First-principles data

## Ru at the Σ17 (530)[001] symmetric tilt grain boundary in bcc Mo, one solute atom per 0.87 nm²
DFT-PBEsol results
remark: the same calculation in r2SCAN missed its lab check
segregation energy from a substitutional site in bulk Mo (negative if bound) (most stable site): -1.03 eV